Calculated properties

At the r2SCAN level, InNi4La2Ge3 (P-4m2) shows a plasma frequency of 4.06 eV, a rms Fermi velocity of 4.03 ×10⁵ m/s, a resistivity times mean free path of 13.3 ×10⁻¹⁶ Ω m², a lowest plasma frequency of 3.25 eV, a highest plasma frequency of 4.40 eV and a resistivity times mean free path along best axis of 10.8 ×10⁻¹⁶ Ω m².

According to r2SCAN, PdNa3O4 (P2/c) has a plasma frequency of 1.02 eV, a rms Fermi velocity of 0.93 ×10⁵ m/s, a resistivity times mean free path of 46.8 ×10⁻¹⁶ Ω m², a lowest plasma frequency of 0.86 eV, a highest plasma frequency of 1.13 eV and a resistivity times mean free path along best axis of 39.7 ×10⁻¹⁶ Ω m².

According to r2SCAN, AlIr2Zr2 (Immm) has a plasma frequency of 4.37 eV, a rms Fermi velocity of 4.38 ×10⁵ m/s, a resistivity times mean free path of 12.5 ×10⁻¹⁶ Ω m², a lowest plasma frequency of 3.29 eV, a highest plasma frequency of 5.27 eV and a resistivity times mean free path along best axis of 9.12 ×10⁻¹⁶ Ω m².

According to r2SCAN, Al2InRhSc3Ge2 (Amm2) has a plasma frequency of 2.66 eV, a rms Fermi velocity of 3.88 ×10⁵ m/s, a resistivity times mean free path of 28.6 ×10⁻¹⁶ Ω m², a lowest plasma frequency of 2.61 eV, a highest plasma frequency of 2.70 eV and a resistivity times mean free path along best axis of 24.7 ×10⁻¹⁶ Ω m².

At the r2SCAN level, Ca2Ni (Cmcm) shows a plasma frequency of 2.43 eV, a rms Fermi velocity of 3.28 ×10⁵ m/s, a resistivity times mean free path of 29.8 ×10⁻¹⁶ Ω m², a lowest plasma frequency of 2.25 eV, a highest plasma frequency of 2.68 eV and a resistivity times mean free path along best axis of 22.4 ×10⁻¹⁶ Ω m².

At the r2SCAN level, CoMn3P4 (Pm) shows a plasma frequency of 1.90 eV, a rms Fermi velocity of 2.81 ×10⁵ m/s, a resistivity times mean free path of 41.3 ×10⁻¹⁶ Ω m², a lowest plasma frequency of 0.85 eV, a highest plasma frequency of 2.83 eV and a resistivity times mean free path along best axis of 19.7 ×10⁻¹⁶ Ω m².

According to r2SCAN, GaSc6P2Se3 (C2/m) has a plasma frequency of 2.96 eV, a rms Fermi velocity of 4.68 ×10⁵ m/s, a resistivity times mean free path of 28.2 ×10⁻¹⁶ Ω m², a lowest plasma frequency of 2.55 eV, a highest plasma frequency of 3.16 eV and a resistivity times mean free path along best axis of 25.2 ×10⁻¹⁶ Ω m².

At the r2SCAN level, CrB-type RhTh shows a plasma frequency of 5.42 eV, a rms Fermi velocity of 6.57 ×10⁵ m/s, a resistivity times mean free path of 11.6 ×10⁻¹⁶ Ω m², a lowest plasma frequency of 4.49 eV, a highest plasma frequency of 6.16 eV and a resistivity times mean free path along best axis of 9.08 ×10⁻¹⁶ Ω m².

At the r2SCAN level, Ga2Ag4Ca (P4_2/mnm) shows a plasma frequency of 5.23 eV, a rms Fermi velocity of 7.62 ×10⁵ m/s, a resistivity times mean free path of 14.6 ×10⁻¹⁶ Ω m², a lowest plasma frequency of 5.06 eV, a highest plasma frequency of 5.57 eV and a resistivity times mean free path along best axis of 13.5 ×10⁻¹⁶ Ω m².

According to r2SCAN, Y6CoSn2 (Imm2) has a plasma frequency of 1.10 eV, a rms Fermi velocity of 1.90 ×10⁵ m/s, a resistivity times mean free path of 93.5 ×10⁻¹⁶ Ω m², a lowest plasma frequency of 0.70 eV, a highest plasma frequency of 1.58 eV and a resistivity times mean free path along best axis of 57.5 ×10⁻¹⁶ Ω m².

According to r2SCAN, Ca2Pd2Ag (C2/c) has a plasma frequency of 4.03 eV, a rms Fermi velocity of 6.85 ×10⁵ m/s, a resistivity times mean free path of 21.4 ×10⁻¹⁶ Ω m², a lowest plasma frequency of 3.62 eV, a highest plasma frequency of 4.39 eV and a resistivity times mean free path along best axis of 18.3 ×10⁻¹⁶ Ω m².

At the r2SCAN level, PtRuTi2 (P4/mmm) shows a plasma frequency of 4.84 eV, a rms Fermi velocity of 3.60 ×10⁵ m/s, a resistivity times mean free path of 8.27 ×10⁻¹⁶ Ω m², a lowest plasma frequency of 4.77 eV, a highest plasma frequency of 4.88 eV and a resistivity times mean free path along best axis of 8.05 ×10⁻¹⁶ Ω m².

According to r2SCAN+rVV10, PdYBaTe3 (Cmcm) has a plasma frequency of 1.97 eV, a rms Fermi velocity of 2.94 ×10⁵ m/s, a resistivity times mean free path of 38.7 ×10⁻¹⁶ Ω m², a lowest plasma frequency of 1.51 eV, a highest plasma frequency of 2.52 eV and a resistivity times mean free path along best axis of 24.4 ×10⁻¹⁶ Ω m².

According to r2SCAN, Au3Ca2Ge2 (C2/m) has a plasma frequency of 3.50 eV, a rms Fermi velocity of 5.66 ×10⁵ m/s, a resistivity times mean free path of 24.8 ×10⁻¹⁶ Ω m², a lowest plasma frequency of 2.71 eV, a highest plasma frequency of 4.01 eV and a resistivity times mean free path along best axis of 19.3 ×10⁻¹⁶ Ω m².

According to r2SCAN, Sn3IrLa (Pmn2_1) has a plasma frequency of 2.00 eV, a rms Fermi velocity of 3.34 ×10⁵ m/s, a resistivity times mean free path of 47.4 ×10⁻¹⁶ Ω m², a lowest plasma frequency of 1.75 eV, a highest plasma frequency of 2.32 eV and a resistivity times mean free path along best axis of 41.7 ×10⁻¹⁶ Ω m².

At the r2SCAN level, Zn3Cu2Rh (Cmmm) shows a plasma frequency of 5.74 eV, a rms Fermi velocity of 7.01 ×10⁵ m/s, a resistivity times mean free path of 11.8 ×10⁻¹⁶ Ω m², a lowest plasma frequency of 5.26 eV, a highest plasma frequency of 6.44 eV and a resistivity times mean free path along best axis of 9.75 ×10⁻¹⁶ Ω m².